Calculated properties

1. step from cyclo[CH(O)CH2CH2CHCHCH]* and O* (initial state) to cyclo[CCHCH(O)CH2CH2CH]* and OH* (final state) on the Ru(0001) facet: harmonic transition-state theory on r²SCAN+rVV10//rev-vdW-DF2 (remark: the same calculation in rev-vdW-DF2 missed its lab check on barriers) log10 of the forward rate constant in s⁻¹ (200 °C, per site at unit coverages) -4.3, log10 of the forward rate constant in s⁻¹ (300 °C, per site at unit coverages) -1.2, log10 of the forward rate constant in s⁻¹ (400 °C, per site at unit coverages) 1.0, log10 of the backward rate constant in s⁻¹ (300 °C, per site at unit coverages) 5.4
2. the reaction CH3C(CH3)(O)NC(CH3)N* → CH3C(CH3)O* + CH3C(N)N* on Cu(111): harmonic transition-state theory on RPBE//rev-vdW-DF2 log10 of the forward rate constant in s⁻¹ (200 °C) 4.0, log10 of the forward rate constant in s⁻¹ (300 °C) 5.7, log10 of the forward rate constant in s⁻¹ (400 °C) 6.9, log10 of the backward rate constant in s⁻¹ (300 °C, per site at unit coverages) 7.5
3. CH3C(O)O* → CH3CO* + O* on Ir(211): harmonic transition-state theory on optB88-vdW//rev-vdW-DF2 (remark: the same calculation in rev-vdW-DF2 missed its lab check on barriers) log10 of the forward rate constant in s⁻¹ (200 °C) -1.4, log10 of the forward rate constant in s⁻¹ (300 °C) 0.9, log10 of the forward rate constant in s⁻¹ (400 °C) 2.5, log10 of the backward rate constant in s⁻¹ (300 °C, per site at unit coverages) -0.1
4. dissociation step NH(a) → H(a) + N(a) on TiAl(110) (γ phase, Al termination): harmonic transition-state theory on RPBE//rev-vdW-DF2 log10 of the forward rate constant in s⁻¹ (200 °C) 4.3, log10 of the forward rate constant in s⁻¹ (300 °C) 5.9, log10 of the forward rate constant in s⁻¹ (400 °C) 7.0, log10 of the backward rate constant in s⁻¹ (300 °C, per site at unit coverages) -0.1
5. conversion of adsorbed Ti(CH3)Cl3 and adsorbed hydrogen into adsorbed TiCl3 and adsorbed CH4 on N/Ti-terminated TiN(100): harmonic transition-state theory on rev-vdW-DF2 (remark: this method missed its lab check on barriers) log10 of the forward rate constant in s⁻¹ (200 °C, per site at unit coverages) 8.0, log10 of the forward rate constant in s⁻¹ (300 °C, per site at unit coverages) 8.9, log10 of the forward rate constant in s⁻¹ (400 °C, per site at unit coverages) 9.5, log10 of the backward rate constant in s⁻¹ (300 °C, per site at unit coverages) 6.8
6. CH3CH2CH2CH2* → CH3CH2CHCH2* + H* on Rh(111): harmonic transition-state theory on optB88-vdW//rev-vdW-DF2 (remark: the same calculation in rev-vdW-DF2 missed its lab check on barriers) log10 of the forward rate constant in s⁻¹ (200 °C) 9.1, log10 of the forward rate constant in s⁻¹ (300 °C) 9.8, log10 of the forward rate constant in s⁻¹ (400 °C) 10.3, log10 of the backward rate constant in s⁻¹ (300 °C, per site at unit coverages) 6.9
7. BI3* → BI2* + I* on Mo(111): harmonic transition-state theory on RPBE//rev-vdW-DF2 (remark: no saddle was found on the path; a reactant or product has no intact minimum; further bonds break past the saddle) log10 of the forward rate constant in s⁻¹ (200 °C) 12.9, log10 of the forward rate constant in s⁻¹ (300 °C) 12.9, log10 of the forward rate constant in s⁻¹ (400 °C) 13.0, log10 of the reaction probability per collision from the gas (300 °C) 0.0
8. dissociation step *AlH2(CH3) → *AlH2 + *CH3 on the (111) facet of Al3Sc terminated by both Al and Sc: harmonic transition-state theory on RPBE//rev-vdW-DF2 log10 of the forward rate constant in s⁻¹ (200 °C) 1.9, log10 of the forward rate constant in s⁻¹ (300 °C) 3.7, log10 of the forward rate constant in s⁻¹ (400 °C) 4.9, log10 of the backward rate constant in s⁻¹ (300 °C, per site at unit coverages) 7.7, log10 of the reaction probability per collision from the gas (300 °C) -1.2
9. the reaction BCl* → B* + Cl* on Co(0001): harmonic transition-state theory on RPBE//rev-vdW-DF2 log10 of the forward rate constant in s⁻¹ (200 °C) -1.4, log10 of the forward rate constant in s⁻¹ (300 °C) 1.0, log10 of the forward rate constant in s⁻¹ (400 °C) 2.7, log10 of the backward rate constant in s⁻¹ (300 °C, per site at unit coverages) 6.8
10. SiCl4* dissociation into SiCl3* and Cl* on the Si-terminated (112) surface of tetragonal MoSi2 with 7.3 preadsorbed N atoms per nm², in-plane cell area 1.24 nm²: harmonic transition-state theory on optB88-vdW//rev-vdW-DF2 (remark: the same calculation in rev-vdW-DF2 missed its lab check on clean surfaces' barriers; the surface itself rearranges; the layer has a lower arrangement that the search missed; may include a further rebuilding of the surface) log10 of the forward rate constant in s⁻¹ (200 °C) 4.8, log10 of the forward rate constant in s⁻¹ (300 °C) 6.1, log10 of the forward rate constant in s⁻¹ (400 °C) 7.0
11. iodine transfer from adsorbed Ta(NH)I to the N-terminated ε-TaN(10-11) surface to form adsorbed Ta(NH): harmonic transition-state theory on rev-vdW-DF2 (remark: this method missed its lab check on barriers) log10 of the forward rate constant in s⁻¹ (200 °C) 9.9, log10 of the forward rate constant in s⁻¹ (300 °C) 10.4, log10 of the forward rate constant in s⁻¹ (400 °C) 10.7, log10 of the backward rate constant in s⁻¹ (300 °C, per site at unit coverages) 10.5
12. WO2F* → WOF* + O* on the Si-terminated tetragonal WSi2(112) surface: harmonic transition-state theory on RPBE//rev-vdW-DF2 (remark: the saddle has no imaginary mode on a rigid slab; the surface itself rearranges; the barrier may be too low, as DFT didn't follow the whole path) log10 of the forward rate constant in s⁻¹ (200 °C) -0.4, log10 of the forward rate constant in s⁻¹ (300 °C) 1.9, log10 of the forward rate constant in s⁻¹ (400 °C) 3.5
13. the reaction Si2Cl6* → 2 SiCl3* on Si-terminated Mo5Si3(110): harmonic transition-state theory on r²SCAN+rVV10//rev-vdW-DF2 (remark: the same calculation in rev-vdW-DF2 missed its lab check on barriers; the path may rise further; a lower path, on which other bonds change too, may exist; only an estimate, as no saddle converged) log10 of the forward rate constant in s⁻¹ (200 °C) 4.5, log10 of the forward rate constant in s⁻¹ (300 °C) 5.7, log10 of the forward rate constant in s⁻¹ (400 °C) 6.6, log10 of the backward rate constant in s⁻¹ (300 °C, per site at unit coverages) -9.1, log10 of the reaction probability per collision from the gas (300 °C) -6.7
14. on Ni(111), the step Ni(cyclo-CCHCHCHCH)(CH2CHCH2)(a) → Ni(CH2CHCH2)(a) + cyclo-CCHCHCHCH(a): harmonic transition-state theory on rev-vdW-DF2 (remark: this method missed its lab check on barriers; no saddle, and the path may rise further) log10 of the forward rate constant in s⁻¹ (200 °C) 4.4, log10 of the forward rate constant in s⁻¹ (300 °C) 6.0, log10 of the forward rate constant in s⁻¹ (400 °C) 7.1, log10 of the backward rate constant in s⁻¹ (300 °C, per site at unit coverages) 12.9
15. bond cleavage in Mo(NH3)Br4* yielding Mo(NH2)Br4* and H* on the Mo/N-terminated (001) facet of β-phase Mo2N: harmonic transition-state theory on optB88-vdW//rev-vdW-DF2 (remark: the same calculation in rev-vdW-DF2 missed its lab check on barriers) log10 of the forward rate constant in s⁻¹ (200 °C) 0.5, log10 of the forward rate constant in s⁻¹ (300 °C) 2.5, log10 of the forward rate constant in s⁻¹ (400 °C) 4.0, log10 of the backward rate constant in s⁻¹ (300 °C, per site at unit coverages) 0.0
16. the reaction CH3CHO* → CH3CO* + H* on W(110): harmonic transition-state theory on rev-vdW-DF2 (remark: this method missed its lab check on barriers) log10 of the forward rate constant in s⁻¹ (200 °C) 11.8, log10 of the forward rate constant in s⁻¹ (300 °C) 12.1, log10 of the forward rate constant in s⁻¹ (400 °C) 12.3, log10 of the backward rate constant in s⁻¹ (300 °C, per site at unit coverages) 5.1, log10 of the reaction probability per collision from the gas (300 °C) 0.0